compound & symmetry & system & functional & remark & result \\
\hline
TlPd5As & P4/mmm & - & HSE06 & - & density of states within about 0.2 eV of the Fermi level 0.133 states/eV per atom \\
Fe2NiSn & F-43m & - & r2SCAN+rVV10 & - & density of states within about 0.2 eV of the Fermi level 0.408 states/eV per atom; mean Fermi velocity 5.422 10⁵ m/s; spin polarisation near the Fermi level -17.00 %; largest spin moment on one atom 3.012 μB \\
Mo2PtNi & Pmm2 & - & BEEF-vdW & - & density of states within about 0.2 eV of the Fermi level 0.854 states/eV per atom; mean Fermi velocity 3.235 10⁵ m/s \\
BaAgCu & P-6m2 & - & PBEsol & - & density of states within about 0.2 eV of the Fermi level 0.450 states/eV per atom; mean Fermi velocity 5.233 10⁵ m/s; Drude plasma energy (mean over directions) 4.091 eV; Drude plasma energy (in the basal plane) 4.381 eV; Drude plasma energy (along c) 3.440 eV; resistivity times mean free path, ρλ (mean over directions) 20.20 10⁻¹⁶ Ω m² \\
IrPtCuGa & F-43m & - & MS0 & - & density of states within about 0.2 eV of the Fermi level 0.342 states/eV per atom; mean Fermi velocity 6.344 10⁵ m/s \\
SrZrPd2 & P4/mmm & -1% biaxial strain parallel to (001) & PBEsol+SOC & - & density of states within about 0.2 eV of the Fermi level 0.672 states/eV per atom; mean Fermi velocity 3.944 10⁵ m/s \\
Co4HfNbSi4 & Cmmm & uniaxial [100] strain of +0.8% & r2SCAN & - & density of states within about 0.2 eV of the Fermi level 0.423 states/eV per atom; energy relative to the unstrained cell 0.903 meV/atom; uniaxial stress, positive in tension 2.728 GPa \\
CaScGe2 & Amm2 & - & r2SCAN & - & density of states within about 0.2 eV of the Fermi level 0.566 states/eV per atom; mean Fermi velocity 3.739 10⁵ m/s; Drude plasma energy (mean over directions) 3.325 eV; resistivity times mean free path, ρλ (mean over directions) 18.85 10⁻¹⁶ Ω m² \\
BaSrMg4 & F-43m & - & PBEsol & - & density of states within about 0.2 eV of the Fermi level 0.898 states/eV per atom \\
Ta2NbCN2 & Cm & - & PBEsol & - & density of states within about 0.2 eV of the Fermi level 0.448 states/eV per atom; shear modulus (Hill average) 214.8 GPa; Young's modulus (Hill average) 530.9 GPa; Drude plasma energy (mean over directions) 3.927 eV; resistivity times mean free path, ρλ (mean over directions) 13.05 10⁻¹⁶ Ω m²; Poisson's ratio (Hill average) 0.236 \\
In4AlAs3Sb2 & R3m & -1.5% biaxial strain in the (0001) plane & optB88-vdW & - & density of states within about 0.2 eV of the Fermi level 0.037 states/eV per atom \\
Zr6IrPd & I4/mmm & on the lattice of Ti6IrPd & rVV10 & - & density of states within about 0.2 eV of the Fermi level 0.739 states/eV per atom \\
Ir2CuZn & P4mm & +1.5% uniaxial strain along [100] & LDA & - & density of states within about 0.2 eV of the Fermi level 0.819 states/eV per atom; mean Fermi velocity 3.351 10⁵ m/s; energy relative to the unstrained cell 1.906 meV/atom; uniaxial stress, positive in tension 2.668 GPa \\
SrPbCu2O2S2 & P3m1 & - & rVV10 & - & density of states within about 0.2 eV of the Fermi level 0.829 states/eV per atom \\
V2MoCr & F-43m & +1.5% biaxial strain parallel to (001) & PBEsol & - & density of states within about 0.2 eV of the Fermi level 0.888 states/eV per atom; mean Fermi velocity 4.842 10⁵ m/s; energy relative to the unstrained cell 7.532 meV/atom; mean in-plane stress, positive in tension 6.039 GPa \\
AuZn & P2_13 & - & WC & doubtful: the k-mesh, or the interpolation on it, may be too coarse & density of states within about 0.2 eV of the Fermi level 0.240 states/eV per atom \\